ScTi2N2 [R-3m], spin-orbit: if heavy | anisotropic Eliashberg theory in r2SCAN | superconducting transition temperature from anisotropic Eliashberg theory in r2SCAN, including any correction for spin-orbit coupling 0.4 K
TaRuSr2O6 [#14], (1 0 0)-oriented surface | r2SCAN meta-GGA | surface energy γ 1.39 J/m^2
BiSrBS4 [#12] | r2SCAN+rVV10 | total magnetic moment per atom 0.00 Bohr magnetons per atom
Zr2HfN4 [#62], (2 0 1)-oriented surface | r2SCAN+rVV10 (remark: may be polar) | surface energy γ 2.25 J/m^2
VCdO3Cl [#62] | Boltzmann equation in r2SCAN | relative coherence contribution to the lattice thermal conductivity at 300 K (r2SCAN) 20.09 % | κ_L anisotropy (max/min) at 300 K from the r²SCAN phonon BTE 4.29 | lowest principal lattice thermal conductivity at 300 K from the phonon Boltzmann equation with r2SCAN force constants 0.81 W/m-K | average frequency-normalised phonon broadening at 300 K at the r2SCAN level 4.6 % | isotropic average of the lattice thermal conductivity tensor at 300 K (Boltzmann transport, r2SCAN meta-GGA) 1.89 W/m-K
LaRbS4 [#125] | AMSET without the carriers' screening of phonons (r2SCAN's bands fitted to HSE06's, with spin-orbit coupling) | relative contribution of polar optical phonons to electron scattering in the pure crystal at 900 K 92 % | thermoelectric power factor (PF) anisotropy ratio, best/worst axis, with electron doping optimised for the best axis (AMSET, T = 900 K) 100.0 | (S²σ)_max along the best-performing axis (n-type, T = 900 K, AMSET) 26.4 μW/(cm K²) | electron conductivity σ_n at 900 K (10¹⁹ electrons/cm³, AMSET) 6 S/cm | AMSET-calculated mobility at 900 K for an electron concentration of 10¹⁹ cm⁻³ 4 cm²/Vs
SnMgK2Te4 [#121] | r2SCAN meta-GGA | CBM effective mass 0.45 m_0
gadolinium molybdate (Gd2Mo3O12) [#15] | HSE06 hybrid DFT | phonon mean free path at which the normalized cumulative κ_L reaches 0.5 (BTE with HSE06, T = 300 K) 12.3 nm | proportion of heat-carrying phonon scattering due to 4-phonon interactions at 300 K (Peierls-Boltzmann equation, HSE06 hybrid functional) 9.1 %